DFT results

[vdW-DF2] InSeS [C2/m]: direction-averaged hole mass mh (harmonic mean) = 0.456 m_0, GH = 17.20 GPa, E_Hill = 44.04 GPa, Poisson's ratio from the Hill-averaged bulk and shear moduli = 0.280
[r2SCAN] Na₂Li₂HfS₂O₂ [#12]: direction-averaged hole mass mh (harmonic mean) = 0.666 m_0
[r2SCAN] Sc₆WO₁₂ [#148], under biaxial strain of -1.2% in the (0001) plane: direction-averaged hole mass mh (harmonic mean) = 1.179 m_0, strain energy per atom = 3.798 meV atom⁻¹, ⟨σ∥⟩ (tension positive) = -4.174 GPa
[r2SCAN+D4] C₃Cl₃N₃ [#15], under 4 GPa pressure: direction-averaged hole mass mh (harmonic mean) = 1.377 m_0
[r2SCAN+rVV10] TiSn₂S₆ [#162]: direction-averaged hole mass mh (harmonic mean) = 0.679 m_0
[PBEsol] LaTaO4 [Cmc21], -1.5% uniaxial strain along [100] (remark: doubtful): direction-averaged hole mass mh (harmonic mean) = 2.321 m_0
[MVS] Sr₂Ca₂SiGe [#74], under biaxial strain of -3% in the (001) plane: direction-averaged hole mass mh (harmonic mean) = 0.381 m_0
[SCAN+rVV10] rock-salt aluminium nitride, [110] axis strained uniaxially by -3%: direction-averaged hole mass mh (harmonic mean) = 0.575 m_0, strain energy per atom = 15.20 meV atom⁻¹, uniaxial tensile stress (negative in compression) = -20.17 GPa
[MGGAC] carbon disulphide [#136], under 0.5 GPa pressure (remark: doubtful): direction-averaged hole mass mh (harmonic mean) = 1.028 m_0
[r2SCAN] Ga₅Al₂Sb₇ [#119], [001] axis strained uniaxially by +1.2%: direction-averaged hole mass mh (harmonic mean) = 0.100 m_0, strain energy per atom = 0.771 meV atom⁻¹, uniaxial tensile stress (negative in compression) = 0.768 GPa
[optB88-vdW] C₅H₇N₁₁O₆ [#2], under 0.5 GPa pressure (remark: doubtful): direction-averaged hole mass mh (harmonic mean) = 4.556 m_0
[r2SCAN] ZrTi2Pt3Si3 [P3m1], +2% biaxial strain in the (0001) plane, other dimensions held: direction-averaged hole mass mh (harmonic mean) = 0.612 m_0, strain energy per atom = 16.67 meV atom⁻¹, ⟨σ∥⟩ (tension positive) = 7.418 GPa
[rSCAN] CuZnHgBSe₄ [#82]: direction-averaged hole mass mh (harmonic mean) = 0.242 m_0
[GLLB-SC] α-quartz germanium oxide, [1-100] axis strained uniaxially by +1.5% (remark: doubtful): direction-averaged hole mass mh (harmonic mean) = 4.864 m_0
[r2SCAN] TlLi2BiCl6 [R-3]: direction-averaged hole mass mh (harmonic mean) = 0.883 m_0
[r2SCAN] KNa2VSe4 [I-42m]: direction-averaged hole mass mh (harmonic mean) = 1.042 m_0
[LDA] C₂₇H₂₂N₂O [#2], under 1 GPa pressure: direction-averaged hole mass mh (harmonic mean) = 2.281 m_0
[mTASK] PbAl₂ZrO₆ [#155]: direction-averaged hole mass mh (harmonic mean) = 1.324 m_0
[SCAN] LaSc₃S₆ [#44]: direction-averaged hole mass mh (harmonic mean) = 0.628 m_0
[LDA] SeO3 [Cmcm] (remark: doubtful: it relaxed to a cell whose proportions differ from the given one's by over 8%): direction-averaged hole mass mh (harmonic mean) = 1.928 m_0
[r2SCAN] In₃Ga₂P₄As [#119], under 6 GPa pressure: direction-averaged hole mass mh (harmonic mean) = 0.202 m_0
[r2SCAN+D3(BJ)] C18H16N2O4 [P-1], -1% biaxial strain in the (100) plane (remark: doubtful): direction-averaged hole mass mh (harmonic mean) = 4.309 m_0
[r2SCAN] BaNa₂GeSSe₃ [#8], under biaxial strain of -1% in the (001) plane: direction-averaged hole mass mh (harmonic mean) = 1.027 m_0, strain energy per atom = 1.059 meV atom⁻¹, ⟨σ∥⟩ (tension positive) = -0.668 GPa
[PBEsol] Pb₆CdS₇ [#139]: direction-averaged hole mass mh (harmonic mean) = 0.181 m_0